First-principles data

r2SCAN+rVV10 gives WMoTe2S2 (space group P-6m2) an interband ε2 (3 eV) of 13 and an interband ε2 (5 eV) of 13. r2SCAN gives Ta3Ru4Zn (space group P4/mmm) an interband ε2 (0.5 eV) of 25, an interband ε2 (0.75 eV) of 27, an interband ε2 (1 eV) of 24, an interband ε2 (1.25 eV) of 21, an interband ε2 (1.5 eV) of 27 and an interband ε2 (2 eV) of 27. r2SCAN gives SrPd2Ga3 (space group P6/mmm, No. 191) an interband ε2 (0.5 eV) of 74, an interband ε2 (0.75 eV) of 46, an interband ε2 (1 eV) of 25, an interband ε2 (1.25 eV) of 17, an interband ε2 (1.5 eV) of 12 and an interband ε2 (2 eV) of 8.1. r2SCAN gives MgAg2Ga2 (space group C2/m, No. 12) an interband ε2 (0.5 eV) of 100, an interband ε2 (0.75 eV) of 63, an interband ε2 (1 eV) of 46, an interband ε2 (1.25 eV) of 37, an interband ε2 (1.5 eV) of 27 and an interband ε2 (2 eV) of 20. r2SCAN predicts that Y4PdPSe2 (space group P2/m, No. 10) has an interband ε2 (3 eV) of 7.1 and an interband ε2 (5 eV) of 8.1. r2SCAN predicts that VMnFeGe (space group F-43m, No. 216) has an interband ε2 (0.5 eV) of 0.14, an interband ε2 (0.75 eV) of 1.1, an interband ε2 (1 eV) of 6.7, an interband ε2 (1.25 eV) of 16, an interband ε2 (1.5 eV) of 30 and an interband ε2 (2 eV) of 64. r2SCAN gives Ti3Sn (space group Pm-3n, No. 223) an interband ε2 (0.5 eV) of 50, an interband ε2 (0.75 eV) of 42, an interband ε2 (1 eV) of 36, an interband ε2 (1.25 eV) of 28, an interband ε2 (1.5 eV) of 28 and an interband ε2 (2 eV) of 21. r2SCAN predicts that Ti2VNi9 (space group P4/mmm, No. 123) has an interband ε2 (3 eV) of 22 and an interband ε2 (5 eV) of 7.6. r2SCAN gives VMnAl (space group I4mm) an interband ε2 (0.5 eV) of 56, an interband ε2 (0.75 eV) of 18, an interband ε2 (1 eV) of 13, an interband ε2 (1.25 eV) of 21, an interband ε2 (1.5 eV) of 26 and an interband ε2 (2 eV) of 24. r2SCAN predicts that SrMg2Si2 (space group P21/m, No. 11) has an interband ε2 (0.5 eV) of 28, an interband ε2 (0.75 eV) of 11, an interband ε2 (1 eV) of 7.4, an interband ε2 (1.25 eV) of 5.8, an interband ε2 (1.5 eV) of 6.9 and an interband ε2 (2 eV) of 13. r2SCAN predicts that TaNb5Mo6 (space group Immm, No. 71) has an interband ε2 (3 eV) of 21 and an interband ε2 (5 eV) of 20. r2SCAN gives La4RhAg3 (space group P4/mmm, No. 123) an interband ε2 (3 eV) of 10 and an interband ε2 (5 eV) of 6.1.